Formula & Space group & Case & Theory & Remark & Result \\
\hline
GaSc2Te & No. 63 & - & r2SCAN+rVV10 & - & shear modulus 46 GPa; E 113 GPa \\
Ba3H5I & R3m & - & r2SCAN+rVV10 & - & shear modulus 15 GPa; E 39 GPa \\
Al2Ru3Si4 & No. 63 & - & HSE06 & - & theoretical band-gap energy 0.00 eV \\
Ga2Sr3O6 & No. 139 & - & HISS & - & theoretical electronic band gap at the HISS level 3.72 eV; theoretical E_g^dir − E_g (HISS) 0.70 eV \\
Al5Co(310) & No. 140 & spin-unpolarized & GGA-PBEsol & - & surface energy γ 1.48 J/m2 \\
TaNaSiO5 & No. 15 & - & r²SCAN & - & volume 12.2 Å³/atom \\
Ta8Ru & I4/mmm & (211) surface & r2SCAN+rVV10 & - & work function 4.30 eV \\
TcCu2I6 & No. 148 & - & r2SCAN+rVV10 & - & E_form -0.18 eV/atom \\
Bi16Sc15MoO48 & R3 & - & r²SCAN & - & E_form -2.47 eV/atom \\
Pd3S & No. 63 & - & r²SCAN & - & volume 15.8 Å³/atom \\
Nb4BeCu8Y3Sr8O32 & No. 1 & - & r2SCAN+U & the magnetic order is undecided & largest atomic magnetic moment 0.61 μ_B; saturation magnetization 0.02 T; energetic preference for ferromagnetism over the lowest-lying alternative ordering -71 meV per magnetic atom \\
VMnO3-II(100) & - & - & r2SCAN+U & with the H2O and NH3 split & adsorption energy difference (H2O minus NH3) at a metal or metalloid cation site -0.36 eV \\
Lu2CTe & P63/mmc & - & r2SCAN+rVV10 & - & volume 20.3 Å³/atom \\
TcSi(100) & No. 198 & - & r²SCAN & - & work function 4.50 eV \\
C12N2F10 & C2/c & (311) surface & r2SCAN+rVV10 & - & surface energy γ 0.12 J/m2 \\
TiNa2GeO5 & No. 129 & gap: HSE06 & the Bethe-Salpeter equation (on r2SCAN's bands, from HSE06's gap) & - & optical gap (first bright exciton, based on the HSE06 fundamental gap) 4.23 eV \\
ordered In0.75Ga0.25P(100) & No. 215 & - & r²SCAN & on (100), next to In and P & DFT-r2SCAN reaction barrier for H2 dissociation starting from the free molecule and clean surface 0.567 eV; r²SCAN co-adsorption energy of adjacent H2 fragments -0.45 eV; E_TS(H2 dissociation, r²SCAN) 0.57 eV \\
NbTiBiO6(1-11) & No. 1 & - & r²SCAN & - & surface energy γ 0.62 J/m2 \\
Nb3Se4 & No. 176 & - & r²SCAN & - & E_form -1.03 eV/atom \\
ZnBi2O4 & No. 12 & - & r2SCAN+rVV10 & - & elongation of the Wulff shape 1.04; Wulff shape flatness 1.532; largest {hkl} Wulff area fraction 39 %; area-averaged γ of the equilibrium crystal shape (ECS) 0.51 J/m2; formation energy of a 5 nm nanoparticle -1.313 eV/atom; Wulff crystal sphericity 0.84 \\
MgBi2S4(211) & No. 227 & - & r2SCAN+rVV10 & - & surface energy γ 0.50 J/m2 \\
rock-salt titanium nitride & - & - & r2SCANh & - & magnetic moment 0.00 Bohr magnetons per atom \\
Al5Ni3Zr2 & No. 160 & - & r²SCAN & - & E_form -0.64 eV/atom \\
Cu2La2Ge3(011) & No. 63 & - & r²SCAN & perhaps lowered by a distortion & surface energy γ 1.03 J/m2 \\